{"formula": "tetragonal AuSe4Y5", "sg": "I4/m, #87", "xc": "DFT (r2SCAN)", "C11 [GPa]": 151, "C12 [GPa]": 43.8, "C13 [GPa]": 24.8, "C33 [GPa]": 188, "C44 [GPa]": 30.3, "C66 [GPa]": 43.2}
{"formula": "monoclinic TaZr2", "sg": "C2/m, #12", "xc": "DFT (r2SCAN)", "C11 [GPa]": 146, "C12 [GPa]": 72.3, "C13 [GPa]": 75.0, "C22 [GPa]": 160, "C23 [GPa]": 92.8, "C33 [GPa]": 170}
{"formula": "tetragonal Mo5NbW4", "sg": "P4/mmm, #123", "xc": "DFT (r2SCAN)", "C11 [GPa]": 504, "C12 [GPa]": 169, "C13 [GPa]": 171, "C33 [GPa]": 497, "C44 [GPa]": 112, "C66 [GPa]": 114}
{"formula": "monoclinic Mg2MnO6Sb", "sg": "P21/m, #11", "xc": "r2SCAN+U", "C44 [GPa]": 55.7, "C55 [GPa]": 79.8, "C66 [GPa]": 81.3, "C15 [GPa]": 12.2, "C25 [GPa]": -1.8, "C35 [GPa]": 34.6}
{"formula": "monoclinic MnWO4 (manganese tungstate)", "sg": "C2/c, #15", "xc": "r2SCAN+U", "C46 [GPa]": -17.4}
{"formula": "Ti4RhCu", "sg": "P4/mmm", "xc": "DFT (r2SCAN)", "C11 [GPa]": 262, "C12 [GPa]": 91.1, "C13 [GPa]": 118, "C33 [GPa]": 188, "C44 [GPa]": 92.4, "C66 [GPa]": 56.1}
{"formula": "orthorhombic GaS5Sr2Zr", "sg": "Cmc21, #36", "xc": "DFT (r2SCAN)", "C11 [GPa]": 91.9, "C12 [GPa]": 33.9, "C13 [GPa]": 42.4, "C22 [GPa]": 74.0, "C23 [GPa]": 37.4, "C33 [GPa]": 75.3}
{"formula": "tetragonal Ge2LaMgPd", "sg": "I-4m2, #119", "xc": "DFT (r2SCAN)", "C11 [GPa]": 153, "C12 [GPa]": 57.8, "C13 [GPa]": 60.2, "C33 [GPa]": 153, "C44 [GPa]": 66.0, "C66 [GPa]": 51.1}
{"formula": "monoclinic F8SiSr2", "sg": "C2/m, #12", "xc": "DFT (r2SCAN)", "remark": "elastically unstable", "C11 [GPa]": 144, "C12 [GPa]": 14.3, "C13 [GPa]": 60.9, "C22 [GPa]": 114, "C23 [GPa]": 23.7, "C33 [GPa]": 140}
{"formula": "MnAuO3", "sg": "P21/m", "xc": "r2SCAN+U", "C44 [GPa]": 51.8, "C55 [GPa]": 95.0, "C66 [GPa]": 32.6, "C15 [GPa]": 30.4, "C25 [GPa]": -13.9, "C35 [GPa]": 62.0}
{"formula": "trigonal Cr4Te8Ti", "sg": "P-3m1, #164", "xc": "r2SCAN+rVV10", "C11 [GPa]": 101, "C12 [GPa]": 32.2, "C13 [GPa]": 32.2, "C33 [GPa]": 65.2, "C44 [GPa]": 40.1, "C14 [GPa]": 7.0}
{"formula": "tetragonal CuNiZn6", "sg": "I4/mmm, #139", "xc": "DFT (r2SCAN)", "C11 [GPa]": 214, "C12 [GPa]": 28.5, "C13 [GPa]": 113, "C33 [GPa]": 124, "C44 [GPa]": 85.4, "C66 [GPa]": 8.1}
{"formula": "triclinic CuO7Rb4Si2", "sg": "P-1, #2", "xc": "DFT (r2SCAN)", "C45 [GPa]": -0.5, "C46 [GPa]": 0.4, "C56 [GPa]": 0.6}
{"formula": "Ca2PtO4", "sg": "Cmmm", "xc": "DFT (r2SCAN)", "C44 [GPa]": 33.4, "C55 [GPa]": 61.4, "C66 [GPa]": 36.5}
{"formula": "rhombohedral CrMo2S4Se2", "sg": "R3m, #160", "xc": "r2SCAN+rVV10", "C11 [GPa]": 193, "C12 [GPa]": 54.2, "C13 [GPa]": 10.7, "C33 [GPa]": 45.5, "C44 [GPa]": 13.2, "C14 [GPa]": 1.2}
{"formula": "cubic CdGd4Ru", "sg": "F-43m, #216", "xc": "DFT (r2SCAN)", "C11 [GPa]": 93.7, "C12 [GPa]": 38.4, "C44 [GPa]": 23.2}
{"formula": "tetragonal In2Se5", "sg": "I4/m, #87", "xc": "r2SCAN+rVV10", "C11 [GPa]": 57.9, "C12 [GPa]": 3.1, "C13 [GPa]": 13.4, "C33 [GPa]": 89.0, "C44 [GPa]": 13.3, "C66 [GPa]": 18.6}
{"formula": "tetragonal Ir4MgSi3Y2", "sg": "P-4m2, #115", "xc": "DFT (r2SCAN)", "C11 [GPa]": 223, "C12 [GPa]": 167, "C13 [GPa]": 134, "C33 [GPa]": 224, "C44 [GPa]": 56.5, "C66 [GPa]": 85.5}
{"formula": "monoclinic AgCa2Ga2", "sg": "C2/m, #12", "xc": "DFT (r2SCAN)", "C46 [GPa]": 4.3}
{"formula": "rhombohedral Pd6Zn", "sg": "R-3m, #166", "xc": "DFT (r2SCAN)", "remark": "elastically unstable", "C11 [GPa]": 230, "C12 [GPa]": 165, "C13 [GPa]": 120, "C33 [GPa]": 275, "C44 [GPa]": 17.1, "C14 [GPa]": 43.0}
{"formula": "La2CoIr3Ge4", "sg": "P-4m2", "xc": "DFT (r2SCAN)", "C11 [GPa]": 202, "C12 [GPa]": 110, "C13 [GPa]": 122, "C33 [GPa]": 208, "C44 [GPa]": 54.3, "C66 [GPa]": 16.0}
{"formula": "orthorhombic FeI3Tl", "sg": "Pnma, #62", "xc": "r2SCAN+U+rVV10", "C44 [GPa]": 13.9, "C55 [GPa]": 12.1, "C66 [GPa]": 18.5}
{"formula": "orthorhombic P3Sc2Y", "sg": "Immm, #71", "xc": "DFT (r2SCAN)", "C44 [GPa]": 52.5, "C55 [GPa]": 90.0, "C66 [GPa]": 54.1}
{"formula": "rhombohedral CaMgS2", "sg": "R-3m, #166", "xc": "DFT (r2SCAN)", "C11 [GPa]": 127, "C12 [GPa]": 40.9, "C13 [GPa]": 39.6, "C33 [GPa]": 131, "C44 [GPa]": 47.5, "C14 [GPa]": 0.3}